According to revTPSS, the tin germanide SnGe7 [P3m1] (remark: doubtful: it includes the strain energy of another functional's geometry) has a heat of formation of 0.04 eV/atom.
At the DFT-PBE level, the calcium nickel zinc phosphide Ca2Ni7ZnP3 [I-4m2] shows a heat of formation of -0.64 eV/atom.
According to MACE-MPA-0 (machine-learned potential), intermetallic TaNbMo [P3m1] has a heat of formation of -0.08 eV/atom.
At the LAK level, the indium hafnium tantalum silicide In2HfTaSi2 [P-3m1] (remark: doubtful: it includes the strain energy of another functional's geometry) shows a heat of formation of 0.31 eV/atom.
According to DFT-r2SCAN, Bi2Ti2O7 [Fd-3m] has a heat of formation of -2.42 eV/atom.
According to DFT-PBEsol, the bismuth ruthenium oxide BiRuO3 [R3c] (remark: doubtful: it includes the strain energy of another functional's geometry) has a heat of formation of -1.06 eV/atom.
According to MACE-MPA-0 (machine-learned potential), the scandium bismuth aluminum oxide ScBiAl2O6 [R3] has a heat of formation of -2.77 eV/atom.
According to DFT-PBE, the hafnium tantalum silicide HfTaSi2 [R-3m] (remark: doubtful: it includes the strain energy of another functional's geometry) has a heat of formation of -0.32 eV/atom.
According to PET-MAD-S 1.6+D3(BJ) (machine-learned potential), the aluminum gallium nitride Al4GaN5 [R3m] has a heat of formation of -1.49 eV/atom.
At the MACE-MPA-0 (machine-learned potential) level, PbZn5S3Se3 [P3m1] shows a heat of formation of -0.67 eV/atom.
At the PET-OMat-S (machine-learned potential) level, Pb2SeTe [P4/mmm] shows a heat of formation of -0.46 eV/atom.
At the PBE+U level, intermetallic EuCoTl [Pnma] shows a heat of formation of 0.11 eV/atom.
At the DFT (LDA) level, the tantalum niobium nitride TaNbN2 [P3m1] (remark: doubtful: it includes the strain energy of another functional's geometry) shows a heat of formation of -1.30 eV/atom.
According to PET-OMat-S (machine-learned potential), the yttrium scandium gallium nitride YScGaN3 [Imm2] has a heat of formation of -1.16 eV/atom.
At the DFT-PBE level, the barium nickel phosphide Ba2Ni3P4 [Ibam] shows a heat of formation of -0.75 eV/atom.
At the DFT-r2SCAN level, the strontium zirconium ruthenium oxide Sr2ZrRuO6 [P4/mmm] (remark: doubtful: it includes the strain energy of another functional's geometry) shows a heat of formation of -2.81 eV/atom.
At the PET-MAD-S 1.6 (machine-learned potential) level, SbBPAs [R3m] shows a heat of formation of 0.03 eV/atom.
According to SevenNet-l3i5 (machine-learned potential), Ga5Al3As4Sb4 [Cm] has a heat of formation of -0.24 eV/atom.
At the DFT-r2SCAN level, Nb3AsP2 [Cm] (Cm chemical order, 50% hetero-pairs) (remark: doubtful: it includes the strain energy of another functional's geometry) shows a heat of formation of -0.96 eV/atom.
According to DFT-PBEsol, Sc2V2CoCu [P4/mmm] has a heat of formation of -0.01 eV/atom.
At the DFT-PBE level, the hafnium tungsten oxide HfWO4 [Pc] (remark: doubtful: it includes the strain energy of another functional's geometry) shows a heat of formation of -2.46 eV/atom.
According to DFT-PBEsol, the bismuth lead tin oxide Bi2PbSnO6 [R-3] has a heat of formation of -1.31 eV/atom.
According to PET-OMat-S (machine-learned potential), HfSi2C3 [P3m1] has a heat of formation of -0.07 eV/atom.
At the r²SCAN+rVV10 level, Sr4Al2TaNbO12 [I4/mmm] shows a heat of formation of -3.34 eV/atom.
At the WC level, MnVAsP [P3m1] (remark: doubtful: it includes the strain energy of another functional's geometry) shows a heat of formation of -0.53 eV/atom.
At the DFT (LDA) level, Au3TaS2Te2 [Cmm2] shows a heat of formation of -0.30 eV/atom.
At the DFT-PBEsol level, Ge3Si5 [P3m1] shows a heat of formation of 0.03 eV/atom.
According to SCAN, Ga2SeTe2 [R3m] (remark: doubtful: it includes the strain energy of another functional's geometry) has a heat of formation of -0.22 eV/atom.
According to MACE-MPA-0 (machine-learned potential), the lead titanium hafnium oxide PbTi2HfO6 [P4/mmm] has a heat of formation of -2.44 eV/atom.
At the DFT-PBE level, the magnesium hafnium tin oxide Mg2HfSnO6 [R3] shows a heat of formation of -2.59 eV/atom.
At the DFT-PBEsol level, the barium lead hafnium oxide BaPbHf2O6 [Amm2] shows a heat of formation of -3.09 eV/atom.
According to PET-OMAD-S (machine-learned potential), NbMoSe2S2 [P-6m2] (remark: doubtful: it includes the strain energy of another functional's geometry) has a heat of formation of -0.91 eV/atom.